Calculated properties

r2SCAN predicts that HfTiNi2P2 [Pmn21] has a ΔE_f of -1.11 eV per atom.
r2SCAN+rVV10 gives PtO [P42/mmc] a ΔE_f of -0.41 eV per atom. In experiments on it, the formation enthalpy is -71.18 kJ/mol, or -0.3689 eV/atom (298 K).